First-principles data

[DFT-HSE06] Rh3NiAl6 (11-20) surface (space group P3m1), 8.2 Å slab (remark: doubtful: it includes the strain energy of another functional's geometry): surface energy = 1.71 J/m2
[r2SCAN+rVV10] PdNi3Se6 (space group R3), neutral Ni vacancy (site 2 of 3), 30-site supercell, all Δμ = 0 relative to the elemental phases: formation energy = 1.45 eV
[BEEF-vdW] chalcopyrite cadmium germanium diphosphide (space group I-42d), S atom occupying a P lattice site, substitution level 1/16 (remark: doubtful: it includes the strain energy of another functional's geometry): substitution energy = 0.07 eV
[DFT-HSE06] Sr2CuO2At (space group R-3m), neutral Cu-on-At antisite defect, supercell of 42 atoms: calculated widest gap near the Fermi level = 2.708 eV, calculated gap between filled and empty levels = 2.708 eV
[DFT-r2SCAN] NaCl-type thorium(IV) carbide: formation energy = -0.48 eV/atom; vs expt.: formation enthalpy -0.6509 eV/atom (298 K)
[DFT-PBEsol] Au5Ga2Ge2 (100) surface (space group C2/m), 10.7 Å slab: surface energy = 0.71 J/m2
[r2SCAN+SOC] Sr2PtSn6 (0001) surface (space group P-3m1), 12.0 Å slab (remark: doubtful: the cells may differ in a second way, such as a distortion that only some of them made, so their differences needn't come from the stated change): density of states within about 0.2 eV of the Fermi level = 0.548 states/eV per atom
[WC] Cs3RbNa2As2 (11-20) surface (space group P3m1), 5.4 Å slab (remark: doubtful: it includes the strain energy of another functional's geometry): surface energy = 0.26 J/m2